Relaxed structures from a DFT study of 4H-SiC (P63mc) with Ti on 1.56% of the Si sites (7.6×10²⁰ cm⁻³); periodic array of neutral dopants, site beside 4 C (quasi-cubic), at the undoped r2SCAN lattice

They can include metastable forms, forms that only their symmetry keeps from distorting, and reference structures, such as a clean host or a free molecule. Many lattices were held, and may come from another functional.

A doped cell (64 C, 63 Si and 1 Ti atoms), relaxed in r2SCAN on the undoped crystal's lattice:
128
Lattice="0 0 10.0772 12.3113 0 0 -6.1556 10.6619 0" pbc="T T T"
Si 3.101 0.001 0
Si 9.211 0.001 0
Si 1.551 2.685 0
Si 4.619 2.667 -0.001
Si 7.693 2.667 -0.001
Si 10.76 2.685 0
Si -3.077 5.332 0.002
Si 3.077 5.332 0.002
Si 6.156 5.329 -0.001
Si 4.606 7.976 0
Si 7.705 7.976 0
Si 0 10.661 0.002
C 3.08 -0.001 1.89
C 6.156 -0.001 1.89
C 9.231 -0.001 1.89
C -1.54 2.668 1.89
C 1.54 2.668 1.89
C 4.617 2.666 1.888
C 7.694 2.666 1.888
C -3.077 5.331 1.89
C 0 5.332 1.887
C 3.077 5.331 1.89
C 6.156 5.331 1.888
C -4.615 7.994 1.89
C -1.538 7.996 1.887
C 1.538 7.996 1.887
C 4.615 7.994 1.89
C 0 0 1.972
Si 0 1.783 2.53
Si 3.079 1.777 2.52
Si 6.156 1.777 2.52
Si 9.233 1.777 2.52
Si -1.539 4.445 2.52
Si 1.539 4.445 2.52
Si 4.617 4.443 2.52
Si 7.695 4.443 2.52
Si -3.076 7.107 2.52
Si 0 7.108 2.519
Si 3.076 7.107 2.52
Si 6.156 7.107 2.52
Si -4.611 9.77 2.53
Si -1.537 9.772 2.52
Si 1.537 9.772 2.52
Si 4.611 9.77 2.53
C 0 1.784 4.427
C 3.078 1.777 4.414
C 6.156 1.777 4.415
C 9.234 1.777 4.414
C -1.539 4.445 4.413
C 1.539 4.445 4.413
C 4.617 4.442 4.415
C 7.695 4.442 4.415
C -3.075 7.107 4.413
C 0 7.108 4.413
C 3.075 7.107 4.413
C 6.156 7.108 4.414
C -4.61 9.77 4.427
C -1.536 9.772 4.413
C 1.536 9.772 4.413
C 4.61 9.77 4.427
Si 0 0 5.042
Si 6.156 0 5.038
Si -1.54 2.671 5.038
Si 1.54 2.671 5.038
Si 4.617 2.665 5.039
Si 7.695 2.665 5.039
Si -3.077 5.331 5.038
Si 0 5.332 5.038
Si 3.077 5.331 5.038
Si 6.156 5.331 5.039
Si -4.613 7.992 5.038
Si -1.538 7.996 5.038
Si 1.538 7.996 5.038
Si 4.613 7.992 5.038
Si -3.072 10.66 5.038
Si 3.072 10.66 5.038
C 6.156 -0.001 6.925
C -1.541 2.674 6.921
C 1.541 2.674 6.921
C 4.617 2.665 6.929
C 7.695 2.665 6.929
C -3.077 5.331 6.925
C 0 5.332 6.926
C 3.077 5.331 6.925
C 6.156 5.331 6.929
C -4.611 7.991 6.921
C -1.538 7.996 6.926
C 1.538 7.996 6.926
C 4.611 7.991 6.921
C -3.07 10.659 6.921
C 3.07 10.659 6.921
C 0 0 6.951
Si 1.561 0.901 7.546
Si 10.75 0.901 7.546
Si 6.156 8.859 7.546
Si 4.62 0.888 7.56
Si 7.691 0.888 7.56
Si 0 3.555 7.556
Si 3.079 3.557 7.56
Si 6.156 3.554 7.559
Si 9.232 3.557 7.56
Si -1.539 6.219 7.557
Si 1.539 6.219 7.557
Si 4.614 6.217 7.56
Si 7.697 6.217 7.56
Si -3.077 8.884 7.556
Si 0 8.885 7.557
Si 3.077 8.884 7.556
C 1.648 0.951 9.411
C 10.663 0.951 9.411
C 6.156 8.759 9.411
C 4.633 0.888 9.454
C 7.678 0.888 9.454
C 0 3.556 9.451
C 3.085 3.568 9.454
C 6.156 3.554 9.453
C 9.226 3.568 9.454
C -1.538 6.22 9.452
C 1.538 6.22 9.452
C 4.608 6.206 9.454
C 7.703 6.206 9.454
C -3.076 8.884 9.451
C 0 8.884 9.452
C 3.076 8.884 9.451
Ti 0 0 10.025
Si 0 5.334 10.076
Si -1.537 7.995 10.076
Si 1.537 7.995 10.076

A doped cell (64 C, 63 Si and 1 Ti atoms), relaxed in r2SCAN on the undoped crystal's lattice:
128
Lattice="0 0 10.0772 12.3113 0 0 -6.1556 10.6619 0" pbc="T T T"
Si 3.081 0.001 0
Si 6.152 0.001 0
Si -1.539 2.666 0.001
Si 1.542 2.668 0
Si 7.692 2.668 0
Si -3.078 5.331 0
Si 0 5.331 0
Si 3.077 5.328 0
Si 6.156 5.328 0
Si -4.616 7.996 0.001
Si -1.539 7.997 0
Si 1.538 7.996 0.001
C 3.092 0 1.888
C 6.142 0 1.888
C 0.093 0.054 1.853
C 9.14 0.054 1.853
C -1.539 2.668 1.891
C 1.546 2.677 1.888
C 4.617 2.665 1.886
C 7.688 2.677 1.888
C -3.077 5.331 1.889
C -0.001 5.331 1.889
C 3.071 5.319 1.888
C 6.163 5.319 1.888
C 4.617 7.889 1.853
C -4.615 7.995 1.891
C -1.539 7.996 1.889
C 1.537 7.995 1.891
Si 0.013 1.792 2.519
Si 3.08 1.778 2.518
Si 6.154 1.778 2.518
Si 9.221 1.792 2.519
Si -1.539 4.445 2.52
Si 1.538 4.443 2.52
Si 4.617 4.44 2.518
Si 7.696 4.443 2.52
Si -3.076 7.107 2.52
Si -0.002 7.107 2.52
Si 3.071 7.089 2.519
Si 6.163 7.089 2.519
Si -4.597 9.777 2.519
Si -1.539 9.772 2.52
Si 1.519 9.777 2.519
Ti 4.617 9.773 2.521
C 0.003 1.779 4.416
C 3.078 1.777 4.414
C 6.155 1.777 4.414
C 9.231 1.779 4.416
C -1.539 4.443 4.415
C 1.538 4.443 4.414
C 4.617 4.442 4.414
C 7.696 4.443 4.414
C -3.077 7.107 4.415
C -0.001 7.107 4.415
C 3.077 7.104 4.416
C 6.156 7.104 4.416
C -4.613 9.774 4.416
C -1.539 9.772 4.414
C 1.536 9.774 4.416
C 4.617 9.773 4.519
Si 3.081 0 5.039
Si 6.153 0 5.039
Si -1.539 2.667 5.038
Si 1.541 2.668 5.039
Si 4.617 2.665 5.038
Si 7.693 2.668 5.039
Si -3.078 5.331 5.039
Si 0 5.331 5.039
Si 3.077 5.328 5.039
Si 6.157 5.328 5.039
Si -4.616 7.996 5.038
Si -1.539 7.996 5.039
Si 1.538 7.996 5.038
Si 0.011 0.006 5.055
Si 9.222 0.006 5.055
Si 4.617 7.984 5.055
C 0.009 0.005 6.94
C 3.08 0 6.925
C 6.153 0 6.925
C 9.225 0.005 6.94
C -1.539 2.666 6.926
C 1.54 2.668 6.925
C 4.617 2.665 6.926
C 7.693 2.668 6.925
C -3.078 5.331 6.928
C 0 5.331 6.928
C 3.076 5.329 6.925
C 6.157 5.329 6.925
C -4.616 7.996 6.926
C -1.539 7.996 6.928
C 1.538 7.996 6.926
C 4.617 7.986 6.94
Si 1.547 0.893 7.558
Si 4.617 0.889 7.558
Si 7.686 0.893 7.558
Si 10.772 0.891 7.56
Si 0 3.554 7.558
Si 3.078 3.554 7.558
Si 6.155 3.554 7.558
Si 9.233 3.554 7.558
Si -1.539 6.219 7.559
Si 1.539 6.219 7.558
Si 4.617 6.21 7.558
Si 7.694 6.219 7.558
Si -3.078 8.885 7.558
Si 0 8.885 7.558
Si 3.076 8.884 7.56
Si 6.157 8.884 7.56
C 1.55 0.895 9.443
C 7.683 0.895 9.443
C 4.617 6.207 9.443
C 4.617 0.889 9.451
C 10.772 0.89 9.453
C 0 3.554 9.453
C 3.079 3.554 9.451
C 6.155 3.554 9.451
C 9.233 3.554 9.453
C -1.539 6.219 9.454
C 1.539 6.219 9.453
C 7.694 6.219 9.453
C -3.078 8.885 9.453
C 0 8.885 9.453
C 3.077 8.884 9.453
C 6.157 8.884 9.453
Si 0.013 0.007 10.061
Si 9.221 0.007 10.061
Si 4.617 2.665 10.076
Si 4.617 7.982 10.061
